DFT results

BaZn2O3 [Immm] was studied in self-consistent phonons (a learned potential corrected by r²SCAN, on DFT's structure as the potential relaxed it when warm), where its temperature from which it is stable by SCPH in a potential corrected to r2SCAN equals 0.0 K, its anharmonicity σ, without zero-point motion, at 600 K by SCPH in a potential corrected to r2SCAN equals 0.37, its static frequency of the softest mode that doubles the cell at 600 K by SCPH in a potential corrected to r2SCAN equals 57 cm⁻¹, its static frequency of the lowest optical mode at Γ at 600 K by SCPH in a potential corrected to r2SCAN equals 90 cm⁻¹, its static frequency of the lowest optical mode at Γ, if it's polar, at 600 K by SCPH in a potential corrected to r2SCAN equals 90 cm⁻¹ and its lowest static frequency in the superlattice at 600 K by SCPH in a potential corrected to r2SCAN equals 37 cm⁻¹.
HfZr3C4 [Pm-3m] was studied in DFT (r2SCAN), where its bulk modulus equals 234 GPa.
Ga3 Ge1 Mn6 Rh6 [R-3m] was studied in DFT (r2SCAN) (remark: the magnetic order is undecided), where its largest atomic moment equals 3.88 μB, its magnetisation equals 0.10 T, its size of the spin polarisation at Fermi level equals 5 % and its lead of parallel spins over the best other order equals -118 meV per magnetic atom.
Within DFT (r2SCAN), F6 Ge1 Pd1 [R-3] is found to have a formation energy of -2.20 eV per atom.
Ge3 Sr2 [Cmcm] was studied in G0W0 from r²SCAN, where its lifetime of electrons at 2 eV by G0W0 equals 5.0 fs, its inelastic mean free path of electrons at 2 eV by G0W0 equals 2.6 nm, its inelastic mean free path of electrons at 5 eV by G0W0 equals 0.9 nm, its lifetime of holes at 2 eV by G0W0 equals 4.7 fs and its inelastic mean free path of holes at 2 eV by G0W0 equals 1.4 nm.
Sr5W3O14 [Cc] (gap: HSE06, wavelength: 532, thickness: 500) was studied in r²SCAN with independent particles and HSE06's gap, where its spread of the onset of absorption between polarisations equals 0.14 eV, its absorption coefficient at 532 nm equals 0.00 per μm, its limiting solar efficiency of a film 500 nm thick equals 0.0 %, its electronic permittivity by independent particles equals 4.11 and its Abbe number equals 26.0.
Within hybrid DFT (HSE06), F6 Pt1 Zn1 [R-3] is found to have a calculated least direct gap of 4.37 eV.
Within Boltzmann equation in r²SCAN, with Mg's mass set to 112.4, Ga2 Mg1 Te4 [I-4] (temperature: 300, grain: 20, mass of: Mg, mass: 112.4) is found to have a mean lattice thermal conductivity in grains of 20 nm at 300 K by the Boltzmann equation in r2SCAN, with one element's mass changed of 1.03 W/(m K).
Within RPBE against the same mixture relaxed again, O1 Sc2 [I4_1/amd] (compare: mixture) is found to have an energy in RPBE above the mixture of its competing phases of 33 meV per atom.
La2 Mg1 Ni1 O6 [R-3] was studied in r²SCAN+U, where its bulk modulus equals 168 GPa.
Within an independent-particle absorption spectrum (r²SCAN, shifted to HSE06's gap), O12 P2 S1 Sc1 Ta1 [Cc] is found to have a calculated height of the onset of absorption above the band gap of 0.28 eV, a birefringence at 589 nm of 0.013 and a refractive index at 589 nm of 1.70.
Al2 B2 Co3 [Cmmm] was studied in r²SCAN, Reuss's bound at 300 K, where its Reuss bulk modulus at 300 K by r2SCAN equals 193.0 GPa.